tetragonal PtAl$_{2}$ (100) in I4/mcm, d$_{slab}$ = 6.1 Å / r2SCAN meta-GGA / surface energy σ 1.55 J/m²
In3AlO6 in R3, neutral Al-on-In antisite (site 1 of 3), 40-atom cell, from the pure elements / PET-OMat-S+D3(BJ) (machine-learned potential) / defect formation energy -2.97 eV
InGaAl2P4 in P3m1, no. 156, (11-20) surface, 3.9 Å thick film / DFT (PBE) (remark: doubtful: it includes the strain energy of another functional's geometry) / surface energy σ 0.60 J/m²
InAlGa2O6 in R3, rhombohedral / revPBE / calculated band gap 2.43 eV
Y2Al3SnSi in Cm, (010) surface, 8.2 Å film / DFT (PBEsol) / E$_{vac}$ − E$_{F}$ 4.02 eV
rhombohedral ordered GaP$_{0.6}$As$_{0.4}$ (11$\bar{2}$0) in R3m, d$_{slab}$ = 7.9 Å / DFT (PBE) / mean nearest-neighbour (NN) spacing 2.381 Å / separation of the film's two opposite outermost atomic planes 6.660 Å / minimum interatomic distance 2.345 Å
tetragonal La$_{4}$Mn$_{3}$FeSi$_{4}$ in I$\bar{4}$2m / PET-OMat-S (machine-learned potential) / heat of formation -0.52 eV atom⁻¹
tetragonal NiPb$_{3}$P$_{4}$ (100) in I$\bar{4}$2m, d$_{slab}$ = 8.9 Å / MACE-MPA-0 (machine-learned potential) / surface energy σ 0.13 J/m²